DFT results

[rev-vdW-DF2//r2SCAN+rVV10] AlMe2Cl adsorbed on zinc-blende ZnS(110), with one H2S for each top Zn, a third of them split into SH and H, 0.82 intact molecules per nm² (remark: not checked against measurements; counts from the monomer, though the vapour can be largely dimers): E_slab+ads − E_slab − E_ads,free = -1.19 eV
[rev-vdW-DF2] tBuNH2 adsorbed on bare Rh(111), 1.01 intact molecules per nm² (remark: the same calculation in r2SCAN+rVV10 missed its lab check): E_slab+ads − E_slab − E_ads,free = -1.44 eV
[r2SCAN+rVV10] Si2H6 on a-Si3N4 with 4.3 NH2 and 4.3 NH per nm², 0.86 intact molecules per nm² (remark: not checked against measurements; one small patch, and a learned potential made the glass; the surface is metastable, as it has a lower form): E_slab+ads − E_slab − E_ads,free = -0.49 eV
[HSE06-D3//r2SCAN+rVV10] AlCl3 on alpha-cristobalite SiO2(101) bearing 4.9 surface OCH3 groups per nm², 0.61 intact molecules per nm² (remark: not checked against measurements; counts from the monomer, though the vapour can be largely dimers; at best metastable, as a reacted form is lower in r2SCAN+rVV10): E_slab+ads − E_slab − E_ads,free = -1.63 eV
[rev-vdW-DF2] adsorbed SiH4 on the silicon-terminated (111) surface of C54-phase TiSi2 already bearing 17.6 titanium adatoms per square nanometer, 1.36 nm² surface supercell (remark: this method missed its lab check on clean surfaces; an adsorbed state may be short-lived; it may split as it lands): chemisorption or physisorption energy (negative if bound) = -0.47 eV
[rev-vdW-DF2//r2SCAN+rVV10] Al(NMe2)3 adsorbed on hydroxylated α-Al2O3(0001), with 15.3 bridging OH per nm², 0.73 intact molecules per nm² (remark: not checked against measurements; counts from the monomer, though the vapour can be largely dimers): E_slab+ads − E_slab − E_ads,free = -1.70 eV
[r2SCAN+rVV10] H2O adsorbed on chlorinated rutile TiO2(110) with 2.6 terminal and 2.6 bridging Cl per nm², 0.87 intact molecules per nm² (remark: not checked against measurements; depends on the slab's thickness): E_slab+ads − E_slab − E_ads,free = -1.34 eV
[r2SCAN+rVV10//rev-vdW-DF2] BF3(ads) on Ir(211) (remark: the same calculation in rev-vdW-DF2 missed its lab check): chemisorption or physisorption energy (negative if bound) = -0.37 eV, ΔEf (vs. HF(g), BH3(g), H2(g)) = -4.67 eV
[optB88-vdW//rev-vdW-DF2] SiH3OC(CH3)(CHC(CH3)(O)) adsorbed on Si-terminated MnP-type RhSi(011) (axes b < a < c) (remark: the same calculation in rev-vdW-DF2 missed its lab check; a lower, chelated state may have been missed): chemisorption or physisorption energy (negative if bound) = -2.07 eV, energy of formation from CH4(g), H2O(g), SiH4(g) and H2(g) = 2.93 eV
[rev-vdW-DF2] acetic acid adsorbed on TiN(111), with a full layer of O in the places of the next N, coverage 1.08 per nm², intact (remark: not checked against measurements; an idealized termination; at best metastable, as a reacted form is lower in r2SCAN+rVV10; a bond of the surface opens): E_slab+ads − E_slab − E_ads,free = -0.71 eV
[ωB97M-V//r2SCAN+rVV10] Hf(OEt)4 adsorbed on hydroxylated monoclinic ZrO2(-111), with 4.5 bridging OH per nm², 0.56 intact molecules per nm² (remark: not checked against measurements; counts from the monomer, though the vapour can be largely dimers; a bond of the surface opens): E_slab+ads − E_slab − E_ads,free = -4.46 eV
[ωB97M-V//r2SCAN+rVV10] Mo(CO)6 precursor or reactant on an unpassivated β-Ga2O3(010) surface, 0.73 intact molecules per nm² (remark: not checked against measurements; the surface is metastable, as it has a lower form): E_slab+ads − E_slab − E_ads,free = -1.71 eV
[RPBE-D3//r2SCAN+rVV10] H2 adsorption on Si0.5Ge0.5(100), each dimer OH-terminated at Si and H-terminated at Ge, in an alternating (zigzag) arrangement along the row, 0.82 intact molecules per nm² (remark: not checked against measurements; one random arrangement of the alloy): E_slab+ads − E_slab − E_ads,free = -0.09 eV
[r2SCAN+rVV10] AsH3 adsorbed on W(110), with half a layer of O in threefold hollows (2×1), coverage 0.88 per nm², intact (remark: not checked against measurements; at best metastable, as a reacted form is lower in r2SCAN+rVV10): E_slab+ads − E_slab − E_ads,free = -0.92 eV
[rev-vdW-DF2] HF adsorbed on bare Ni(111), coverage 1.20 per nm², intact (remark: the same calculation in r2SCAN+rVV10 missed its lab check): E_slab+ads − E_slab − E_ads,free = -0.16 eV
[r2SCAN+rVV10] Ti(NMe2)4 adsorbed on Si(100)-(2×1), with one H on each dimer atom, 0.85 intact molecules per nm² (remark: not checked against measurements): E_slab+ads − E_slab − E_ads,free = -0.63 eV